Computed values

MS-PBEl gives a neutral Y-on-Ga antisite (8-fold site) in Y2Pt4InGa3 [P-4m2] (30-atom cell, from the pure elements) (remark: doubtful: it includes the strain energy of another functional's geometry) a defect formation enthalpy ΔHf of 0.18 eV.

SOGGA gives a neutral native Sr interstitial in Li2SrSe2 [P-3m1] (supercell size: 30 atoms, reference: pure elements) a defect formation enthalpy ΔHf of 2.28 eV.

PET-OMat-S (machine-learned potential) gives a neutral Tl vacancy (site 2 of 2) in RbTl2InBr4 [P2/m] (supercell size: 32 atoms, reference: pure elements) a defect formation enthalpy ΔHf of 1.18 eV.

r2SCAN gives a neutral Ag-on-Sc antisite defect in La2ScAg [P4mm] (supercell size: 32 atoms, reference: pure elements) a defect formation enthalpy ΔHf of 0.22 eV.

PBEsol predicts that a neutral Ca vacancy in CaMg2Au2 [P4/mmm] (supercell size: 30 atoms, reference: pure elements) has a defect formation enthalpy ΔHf of 3.08 eV.

PBEsol predicts that a neutral native In interstitial in CoNi2InSb [P-6m2] (supercell size: 30 atoms, reference: pure elements) has a defect formation enthalpy ΔHf of 0.03 eV.

HSE06 predicts that a neutral C vacancy in Ti2RhC [R-3m] (supercell size: 28 atoms, reference: pure elements) (remark: doubtful: it includes the strain energy of another functional's geometry) has a defect formation enthalpy ΔHf of 2.42 eV.

rev-vdW-DF2 predicts that a neutral Al-on-Pt antisite defect in YPt2Al [R-3m] (supercell size: 32 atoms, reference: pure elements) (remark: doubtful: it includes the strain energy of another functional's geometry) has a defect formation enthalpy ΔHf of 0.88 eV.

TM gives a neutral Sc-on-S antisite in ScZrS [P4/nmm] (24-atom cell, from the pure elements) (remark: doubtful: it includes the strain energy of another functional's geometry) a defect formation enthalpy ΔHf of 5.23 eV.

r2SCAN+D3(BJ) predicts that a neutral Zr vacancy in Zr4GaSi [I422] (supercell size: 24 atoms, reference: pure elements) has a defect formation enthalpy ΔHf of 4.37 eV.

r2SCAN predicts that a neutral Co vacancy in NpCo2 [Fd-3m] (Np-rich environment, 24 atoms per supercell) (remark: doubtful: it includes the strain energy of another functional's geometry) has a defect formation enthalpy ΔHf of 1.58 eV.

r2SCAN+rVV10 gives a neutral S vacancy (site 2 of 3) in W3MoS6Se2 [P-6m2] (supercell size: 36 atoms, reference: pure elements) a defect formation enthalpy ΔHf of 3.56 eV.

r2SCAN gives a neutral O vacancy in Ba2ScTiO6 [Fm-3m] (30-atom cell, from the pure elements) a defect formation enthalpy ΔHf of 0.16 eV.

HSE06+D3(BJ) predicts that a neutral Mo-on-Ti antisite (site 1 of 2) in Ti2WMoS8 [Pmm2] (24-atom cell, from the pure elements) (remark: doubtful: it includes the strain energy of another functional's geometry) has a defect formation enthalpy ΔHf of 0.94 eV.

r2SCAN+rVV10 predicts that a neutral Pt vacancy in FePt4Ni4 [I4/mmm] (27-atom cell, from the pure elements) (remark: doubtful: it includes the strain energy of another functional's geometry) has a defect formation enthalpy ΔHf of 2.25 eV.

r2SCAN predicts that a neutral Zr vacancy in Zr6AgIn [Pm-3] (32-atom cell, from the pure elements) has a defect formation enthalpy ΔHf of 2.47 eV.

r2SCAN gives a neutral Ni vacancy (4-fold site) in SrNi2Sb2 [P4/nmm] (supercell size: 30 atoms, reference: pure elements) a defect formation enthalpy ΔHf of 0.15 eV.

PBEsol gives neutral Cu in an interstitial position in Zn7Se6Te [Imm2] (supercell size: 28 atoms, reference: pure elements) a defect formation enthalpy ΔHf of 2.31 eV.

r2SCAN+D3(BJ) predicts that a neutral H vacancy (10-fold site) in HfSeH2 [R-3m] (supercell size: 32 atoms, reference: pure elements) has a defect formation enthalpy ΔHf of 0.74 eV.

PBEsol gives a neutral Zn vacancy in Zr2ZnN [P63/mmc] (32-atom cell, from the pure elements) a defect formation enthalpy ΔHf of 2.11 eV.

PBEsol predicts that neutral B in an interstitial position in MgHfPt14 [P4/mmm] (supercell size: 32 atoms, reference: pure elements) has a defect formation enthalpy ΔHf of -0.38 eV.

r2SCAN gives a neutral Ba vacancy in Na16Ba6N [Im-3m] (46-atom cell, from the pure elements) a defect formation enthalpy ΔHf of 0.65 eV.

r2SCAN predicts that a neutral Pd-on-Hf antisite in HfTaPd6 [P63/mmc] (32-atom cell, from the pure elements) has a defect formation enthalpy ΔHf of 2.46 eV.

SCAN gives a neutral Ti vacancy in TiCoAl5 [P4/mmm] (supercell size: 28 atoms, reference: pure elements) (remark: doubtful: it includes the strain energy of another functional's geometry) a defect formation enthalpy ΔHf of 1.67 eV.

r2SCAN gives a neutral Sb-on-Ga antisite defect (site 4 of 7) in Ga7As3Sb4 [Cm] (supercell size: 42 atoms, reference: pure elements) a defect formation enthalpy ΔHf of 1.87 eV.

optPBE-vdW predicts that a neutral Cu vacancy in Li2Cu2TeO6 [C2/m] (33-atom cell, from the pure elements) (remark: doubtful: it includes the strain energy of another functional's geometry) has a defect formation enthalpy ΔHf of 1.47 eV.

r2SCAN gives a neutral Sn vacancy in Si2GeSn [I212121] (supercell size: 32 atoms, reference: pure elements) a defect formation enthalpy ΔHf of 3.36 eV.

PBEsol gives neutral C in an interstitial position in aluminium (Al) (supercell size: 27 atoms, reference: pure elements) (remark: doubtful) a defect formation enthalpy ΔHf of 1.25 eV.

MACE-MPA-0 (machine-learned potential) gives a neutral Mn vacancy (next to 2 Mn and 10 Pt) in Mn3Pt5 [P2/m] (Mn-rich environment, 32 atoms per supercell) a defect formation enthalpy ΔHf of 1.89 eV.

PBEsol predicts that a neutral native Si interstitial in Sn2Si5CGe6 [P1] (supercell size: 28 atoms, reference: pure elements) has a defect formation enthalpy ΔHf of 0.60 eV.

PBEsol predicts that a neutral Sn-on-Pd antisite defect in Ca2RhPdSn4 [Amm2] (supercell size: 32 atoms, reference: pure elements) has a defect formation enthalpy ΔHf of 2.02 eV.

N12 gives a neutral Hf vacancy (10-fold site) in a sheet of Hf3Se2 (Hf-rich environment, 20 atoms per supercell) a defect formation enthalpy ΔHf of 4.05 eV.